crystal	system	method	remark	result
amorphous SiO2 with 4.1 OH/nm²	reaction O-H* + Ru(C6H6)(chd) → O-Ru(C6H6)(chd·H)* (Ru(C6H6)(chd) = (benzene)(1,3-cyclohexadiene)ruthenium) at a full inhibitor layer of acetic acid (bound by AcOH + OH* → C2H3O2* + H2O; 3.4 per nm²), less one molecule per cell,, 1.45 nm² supercell	r²SCAN+rVV10	not checked against measurements; a spectator ligand has slipped on or left its metal; an unconfirmed saddle; one patch of a glass that a learned potential made; the slab has a lower form	transition-state energy (relative to the separated reactants) 0.92 eV; activation barrier (from the adsorbed state) 1.67 eV; shift of the transition-state energy by the inhibitor (inhibited less uninhibited surface, each at its best site) 1.25 eV
pristine Ru(0001)	reaction Hf(NMe2)4 → Hf(NMe2)3* + NMe2* (Hf(NMe2)4 = tetrakis(dimethylamido)hafnium) at a full inhibitor layer of 3-hexyne (bound by hexyne → C6H9* + ½ H2; 3.2 per nm²), less one molecule per cell,, 1.57 nm² supercell	rev-vdW-DF2//r²SCAN+rVV10	not checked against measurements; from a constrained structure, not a true saddle	transition-state energy (relative to the separated reactants) 1.66 eV; activation barrier (from the adsorbed state) 2.24 eV; shift of the transition-state energy by the inhibitor (inhibited less uninhibited surface, each at its best site) 4.22 eV
non-crystalline Si3N4 with 4.3 surface NH2 and 4.3 surface NH per square nanometer	reaction Mo(cht)(CO)3 → Mo(cht)(CO)2* + CO (Mo(cht)(CO)3 = tricarbonyl(cycloheptatriene)molybdenum) at a full inhibitor layer of acetic acid (bound by AcOH + NH2* → C2H3O2* + NH3; 4.3 per nm²), less one molecule per cell,, 1.16 nm² supercell	ωB97M-V//r²SCAN+rVV10	not checked against measurements; its edge-sharing tetrahedra may be unusually reactive; one patch of a glass that a learned potential made; the slab has a lower form	transition-state energy (relative to the separated reactants) 0.46 eV; activation barrier (from the adsorbed state) 1.42 eV; shift of the transition-state energy by the inhibitor (inhibited less uninhibited surface, each at its best site) -0.08 eV; reaction energy (from the separated reactants to the adsorbed products) 0.20 eV; reaction energy (from the separated reactants to the separated products) 0.42 eV
pristine W(110)	reaction RuCp2 → C10H9Ru* + H* (by C-H scission; RuCp2 = bis(cyclopentadienyl)ruthenium), 1.13 nm² supercell	rev-vdW-DF2//r²SCAN+rVV10	r2SCAN+rVV10 missed its lab check on barriers; crowded by its periodic images	transition-state energy (relative to the separated reactants) -2.89 eV
amorphous Al2O3 with 7.2 OH/nm²	reaction MoO2Br2 → MoO2Br* + Br* at a full inhibitor layer of acetylacetone (enol) (bound by Hacac + OH* → C5H7O2* + H2O; 3.6 per nm²), less one molecule per cell,, 1.11 nm² supercell	r²SCAN+rVV10	not checked against measurements; from a constrained structure, not a true saddle; one patch of a glass that a learned potential made; the slab has a lower form	transition-state energy (relative to the separated reactants) 0.02 eV; activation barrier (from the adsorbed state) 1.12 eV; shift of the transition-state energy by the inhibitor (inhibited less uninhibited surface, each at its best site) 0.49 eV